Calculated properties

DFT-r2SCAN predicts that the Ag2AuGe2Si3P6(001) surface (Cm) (remark: may be polar) has a surface energy γ of 0.97 J/m2.

DFT-r2SCAN predicts that the BaLaSbSe(11-20) surface (R3m) has a surface energy γ of 0.74 J/m2.

r2SCAN+U predicts that the K2ZnV2O7(101) surface (P-421m) has a surface energy γ of 0.43 J/m2.

DFT-r2SCAN gives the Mg2ZnGa(110) surface (I4/mcm) a surface energy γ of 0.72 J/m2.

DFT-r2SCAN gives the Ag2PS3(10-2) surface (P21/c) a surface energy γ of 0.28 J/m2.

DFT-r2SCAN predicts that the Hf3TiB2C3(10-13) surface (P3m1) has a surface energy γ of 2.06 J/m2.

DFT-r2SCAN gives the In2GeS(211) surface (I-42d) a surface energy γ of 0.56 J/m2.

DFT-r2SCAN predicts that the (03-32) surface of TiO2 (P321) has a surface energy γ of 1.07 J/m2. Experiment gives TiO2 (rutile, P42/mnm) a mean surface energy of 2.2 J/m² (anhydrous surface).

r2SCAN+rVV10 gives the KTlTe(010) surface (Pnma) a surface energy γ of 0.29 J/m2.

DFT-r2SCAN predicts that the (111) surface of SiC (Pm-3n) has a surface energy γ of 1.63 J/m2. In experiments on SiC (phase not stated), the mean surface energy is 2.8 J/m² (ceramic).

DFT-r2SCAN predicts that the GdYH2O2(111) surface (I-42d) (remark: may be polar) has a surface energy γ of 1.27 J/m2.

DFT-r2SCAN gives the Mn2Co7Ge3(101) surface (I4/mmm) a surface energy γ of 2.15 J/m2.